{"compound": "(100)-oriented Cd2ZnTe3 surface", "space_group": "C2", "system": "6.7 Å thick film", "method": "r²SCAN", "E_vac − E_VBM [eV]": 5.52}
{"compound": "(010)-oriented CaZnAs surface", "space_group": "C2/m", "system": "6.3 Å thick film", "method": "HSE", "computed VBM–CBM gap [eV]": 0.58}
{"compound": "Ba3SrTa4Ir4", "space_group": "I4mm", "method": "r²SCAN", "mean atomic volume [Å^3/atom]": 27.4}
{"compound": "(10-10)-oriented Hf2Si surface", "space_group": "P-62m", "system": "18.8 Å thick film", "method": "vdW-DF2", "E_vac − EF [eV]": 3.52}
{"compound": "LiSr2Fe2N3", "space_group": "C2/c", "system": "In_Fe, 1 out of 8", "method": "HSE", "energy of substitution [eV]": 2.74}
{"compound": "(11-20)-oriented Sc4Pt2CuZn surface", "space_group": "R-3m", "system": "9.2 Å thick film", "method": "HSE", "computed VBM–CBM gap [eV]": 0.00}
{"compound": "La5AuSn2", "space_group": "Pbam", "system": "Sb_Sn, 1 out of 8", "method": "HSEsol", "electronic density of states near the Fermi level (within about 0.4 eV) [states/eV per atom]": 0.722}
{"compound": "Mg5Se4Te", "space_group": "I-4m2", "system": "(100) surface, 8.6 Å film", "method": "r²SCAN", "E_vac − E_VBM [eV]": 5.77}